* CaCu2Zn2 (No. 139): r2SCAN meta-GGA ρ0λ along c 13.26 10⁻¹⁶ Ω m²
* ScZn2 (No. 191): r²SCAN+D3(BJ)-ATM ρ0λ along c 6.703 10⁻¹⁶ Ω m²
* SrZn2SiAs (I4mm): GGA-PBEsol ρ0λ along c 9.049 10⁻¹⁶ Ω m²
* BaPtZn3 (No. 107): r2SCAN meta-GGA ρ0λ along c 18.39 10⁻¹⁶ Ω m²
* LaAl2B2 (No. 164), constrained to the LaAl2C2 lattice: r2SCAN meta-GGA ρ0λ along c 14.25 10⁻¹⁶ Ω m²
* Pt2Zn2Si (P-3m1): r2SCAN meta-GGA ρ0λ along c 14.85 10⁻¹⁶ Ω m²
* Sc3RuAg2 (No. 123): r2SCAN meta-GGA ρ0λ along c 9.456 10⁻¹⁶ Ω m²
* PtNiCu2 (P4/mmm): r²SCAN+rVV10 ρ0λ along c 9.891 10⁻¹⁶ Ω m²
* Ni3InSi2 (No. 191): r2SCAN meta-GGA ρ0λ along c 8.634 10⁻¹⁶ Ω m²
* BaPtGa (P4/nmm): r2SCAN meta-GGA ρ0λ along c 28.81 10⁻¹⁶ Ω m²
* NbVN (No. 129): r2SCAN meta-GGA ρ0λ along c 23.63 10⁻¹⁶ Ω m²
* BaNbAuAs2 (I-4m2): r2SCAN meta-GGA ρ0λ along c 31.36 10⁻¹⁶ Ω m²
* CaPt3P (No. 99): r2SCAN meta-GGA ρ0λ along c 8.785 10⁻¹⁶ Ω m²
* Nb5Ru (No. 123): r2SCAN meta-GGA ρ0λ along c 13.80 10⁻¹⁶ Ω m²
* ScIr2Al3 (No. 191): r2SCAN meta-GGA ρ0λ along c 8.300 10⁻¹⁶ Ω m²
* GaSi5 (No. 164): GGA-PBEsol ρ0λ along c 5.177 10⁻¹⁶ Ω m²